crystal; space group; case; functional; remark; result
molybdenum vanadium sulfide MoVS4; P2/m, no. 10; -; r2SCAN+D3(BJ); -; density of states within about 0.2 eV of the Fermi level 0.554 states/eV per atom
Ti3MoN4; P-6m2; -; hybrid DFT (HSE06); -; bulk modulus 318 GPa
PbZn4Se2Te3; R3m, no. 160; -; DFT (r2SCAN); -; energy of formation -0.56 eV per atom
Ca3GeO5; P-43m, no. 215; -; DFT-PBEsol; -; energy of formation -2.62 eV per atom
wurtz-stannite Ag2CdSiS4; -; -0.8% equibiaxial strain in (010); PET-OMAD-S+D3(BJ) (machine-learned potential); -; "energy relative to the unstrained cell 0.649 meV/atom; mean in-plane stress, positive in tension -0.580 GPa"
Hf2Si2TeSe; P4mm, no. 99; -; DFT (r2SCAN); -; volume 20.8 Å³ per atom
Sr2Sn4Te5S; C2/m, no. 12; -; DFT (r2SCAN); -; "density 5.555 g/cm³; mean distance to the nearest neighbour 3.106 Å; lattice constant a 7.821 Å; lattice constant b 13.66 Å; lattice constant c 7.824 Å; β of the conventional cell 109.2 °"
TiVI6; P-31m; -; r2SCAN+D3(BJ); not the ground state; largest spin moment on one atom 2.486 μB
rubidium silver oxide RbAgO2; C2/c, no. 15; -; DFT-PBEsol; without LO-TO splitting; top optical phonon 590 cm⁻¹
silver telluride Ag3Te2; P-3m1, no. 164; -; DFT (r2SCAN); -; "resistivity from phonons at 300 K (in the basal plane) 30.74 μΩ cm; resistivity from phonons at 300 K (along c) 44.80 μΩ cm; electron-phonon coupling constant λ 0.379; electrons' mean free path at 300 K 6.773 nm"
LaSeAt; R-3m; -; r2SCAN+D3(BJ); -; volume 38.9 Å³ per atom
ordered Al2Se1.5S1.5; P1, no. 1; -; PBE0; -; calculated band gap 3.88 eV
calcium magnesium telluride CaMgTe2; R-3m, no. 166; -3.6% equibiaxial strain in (0001); DFT (r2SCAN); -; volume 27.9 Å³ per atom
NaBaIrH6; F-43m; -; PET-MAD-S 1.6 (machine-learned potential); -; energy of formation -0.60 eV per atom
ordered In0.4Al0.6N; I-4m2, no. 119; -; DFT-PBEsol; -; lowest optical phonon at the zone centre (negative if imaginary) 87.53 cm⁻¹
AlB4P4Sb; Imm2; -; PET-OMAD-S (machine-learned potential); -; "shear modulus (Hill average) 79.98 GPa; Young's modulus (Hill average) 198.8 GPa; Poisson's ratio (Hill average) 0.243; Vickers hardness (empirical estimate) 12.08 GPa; longitudinal speed of sound in a polycrystal 7.998 km/s; transverse speed of sound in a polycrystal 4.662 km/s"
Ag2HgGeSe3Te; Cm, no. 8; at p = 4 GPa; DFT (r2SCAN); -; volume 25.3 Å³ per atom
HfTi3N4; Pmm2; -; PBEsol+DMFT; -; "largest lasting moment of a d shell in the paramagnet 0.111 μB; largest instantaneous moment of a d shell 1.460 μB; mass enhancement of the quasiparticles 1.147"
In2Al2PSb2As; Pmm2, no. 25; -; hybrid DFT (HSE06); -; "highest zone-centre vibration of the computed cell 372.9 cm⁻¹; energy of mixing from In2Al2PAs3 and In2Al2PSb3 in the Pmm2 structure 25.54 meV/atom"
In7P2As4Sb; R3m, no. 160; -; PET-OMAD-S (machine-learned potential); without LO-TO splitting; top optical phonon 309 cm⁻¹
ordered Sn0.125Si0.875; Cm, no. 8; ε_biax = +1.6% in the (001) plane, all other strains zero; GFN1-xTB (tight binding); -; "energy relative to the unstrained cell 6.602 meV/atom; mean in-plane stress, positive in tension 2.749 GPa"
MgLi2SiSe4; I-42m, no. 121; -; PET-OMAD-S (machine-learned potential); -; "shear modulus (Hill average) 14.91 GPa; Young's modulus (Hill average) 39.47 GPa; elastic constant C11 55.58 GPa; elastic constant C12 35.56 GPa; elastic constant C13 27.62 GPa; elastic constant C33 46.10 GPa"
ordered Hf0.5Ti0.5Sn; P4/mmm, no. 123; -; DFT (LDA); -; lowest optical phonon at the zone centre (negative if imaginary) 99.65 cm⁻¹
intermetallic BaPtAu4; Cmmm, no. 65; at p = 4 GPa; hybrid DFT (HSE06); -; density of states within about 0.2 eV of the Fermi level 0.255 states/eV per atom